r2SCAN gives Na8P8O24·6H2O in P-1, No. 2 an avg. Bader charge (Na) of 0.90 e, an avg. Bader charge (H) of 0.62 e, an avg. Bader charge (P) of 3.85 e and an avg. Bader charge (O) of -1.51 e.

r²SCAN+rVV10 predicts that C13H10O4 in P-1 has an avg. Bader charge (C) of 0.26 e, an avg. Bader charge (H) of 0.15 e and an avg. Bader charge (O) of -1.20 e.

r2SCAN gives NaCl-type silver fluoride an avg. Bader charge (Ag) of 0.75 e and an avg. Bader charge (F) of -0.75 e.

r2SCAN gives Ba4Cu3Al in Pmm2 an avg. Bader charge (Ba) of 0.99 e, an avg. Bader charge (Cu) of -1.17 e and an avg. Bader charge (Al) of -0.45 e.

r²SCAN+rVV10 gives germanium diiodide in P63mc, No. 186 an avg. Bader charge (Ge) of 0.75 e and an avg. Bader charge (I) of -0.37 e.

r2SCAN gives La2Ag3Al in Cm, No. 8 an avg. Bader charge (La) of 1.41 e, an avg. Bader charge (Ag) of -1.00 e and an avg. Bader charge (Al) of 0.19 e.

r2SCAN gives ScHf3Fe4 in R-3m an avg. Bader charge (Sc) of 1.44 e, an avg. Bader charge (Hf) of 1.29 e and an avg. Bader charge (Fe) of -1.33 e.

r2SCAN gives KBe2H5 in C2, No. 5 an avg. Bader charge (K) of 0.84 e, an avg. Bader charge (Be) of 1.65 e and an avg. Bader charge (H) of -0.83 e.